Task: estimate the r2SCAN, of the electrons alone, at long wavelengths result for Ba2YInSe5 [Cmc21].
Answer: birefringence Δn 0.091 and index of refraction (n) 2.470